{"compound": "CsCl-type TiRh", "method": "r2SCAN+rVV10", "remark": "doubtful", "mean Fermi velocity [10⁵ m/s]": 3.307}
{"compound": "indium bismuthide", "space_group": "Pmmn", "method": "RPBE+D3", "remark": "doubtful", "mean Fermi velocity [10⁵ m/s]": 10.12}